monoclinic MgNiIr₂ (Cm) was studied in r2SCAN meta-GGA, where its real permittivity ε′ at 633 nm equals -7.2 and its ε_2 at 633 nm equals 30.